YAl0.375V0.625O3 (space group #62), random substitutional alloy / HSE / calculated energy band gap 2.47 eV
Fe2Co3Ge (space group P-3m1), (10-10) surface, ending in half a plane of CoGe over FeCo / r²SCAN / mean tensile surface stress (τ11 + τ22)/2 3.1 N/m